Q: What does r2SCAN give for Sc5O2 [R-3m] (remark: the magnetic order is undecided)?
A: The maximum on-site magnetic moment is 0.40 μB, the magnetization is 0.17 T, the magnitude of the spin polarisation P at the Fermi energy is 17 % and the energy advantage of parallel spin alignment over the best alternative arrangement is 0.0 meV per magnetic atom.

Q: What does r2SCAN give for As24Cd11Re [C222, orthorhombic]?
A: The maximum on-site magnetic moment is 1.69 μB, the magnetization is 0.00 T and the energy advantage of parallel spin alignment over the best alternative arrangement is -14 meV per magnetic atom.